We ran r²SCAN+rVV10 on the 121Sb Mössbauer spectrum of SrZnSb2 (space group Pnma) and found that its average isomer shift relative to InSb is -0.16 mm/s. When Ba3ZnSb2O9 (space group P-3m1) is calculated with r2SCAN meta-GGA, the pressure coefficient of the band gap dE_g/dP is 58.4 meV/GPa, the calculated slope of Eg versus the natural logarithm of volume is -8.16 eV, the calculated change in the smallest direct energy gap per unit volumetric strain is -8.01 eV and the bulk modulus of elasticity is 140 GPa. When BaLaPd4In2 (space group P-6m2) is calculated with r2SCAN meta-GGA, the nearest-neighbour bond length d(Pd–In) is 2.74 angstrom, the nearest-neighbour bond length d(La–Pd) is 2.92 angstrom and the nearest-neighbour bond length d(Ba–Pd) is 3.41 angstrom. We ran r2SCAN meta-GGA on CuInGa5 (space group P4/mmm) and found that its lightness (L*) is 95, its a* is -1, its CIE b* is 0.00 and its C* is 1. We ran r²SCAN+U on KMg4Mn6O15 (space group Im-3m) and found that its logarithmic volume derivative of the magnetic moment is 0.31 and its bulk modulus of elasticity is 126 GPa. We ran r²SCAN+rVV10 on C7H14O6 (space group C2) and found that its electron effective mass for density of states calculations is 4.3 mₑ, its CB effective density of states at room temperature is 2.3e+20 cm⁻³, its energy separation to the next conduction band is 0.50 eV, its effective mass of holes is 38 mₑ, its density of states effective mass of holes is 21 mₑ and its valence-band effective DOS at room temperature is 2.4e+21 cm⁻³. When Ba2GaGeP (space group P21/m) is calculated with r²SCAN+rVV10, the second-order elastic constant C46 is -3.6 GPa. We ran r2SCAN meta-GGA on Y4ZnGe3 (space group Pmm2) and found that its bulk modulus B is 80 GPa.